1. NaLi₃FeH₆ (sodium lithium iron hydride) (space group R3̄m): r2SCAN ab-plane effective electron mass 1.0 m_e, m_e* along c 1.1 m_e
2. Ca₃AsP (space group C2/c): r2SCAN+rVV10 phosphorus electric field gradient (V_zz) 2.07 ×10²¹ V/m², asymmetry parameter of the electric field gradient at P 0.57
3. TlBrO₄ (space group Pnma): HSE06 computed lowest direct bandgap 4.94 eV, bandgap calculated with spin–orbit coupling (SOC) 4.75 eV, computed minimum vertical band gap in the presence of SOC 4.88 eV
4. Mg-Rh-Zn compound Mg₈RhZn₂ (space group C2/m): r2SCAN reflectance (λ = 450 nm) 74 %, reflectance (λ = 550 nm) 72 %, reflectance (λ = 633 nm) 72 %, reflectance (λ = 650 nm) 72 %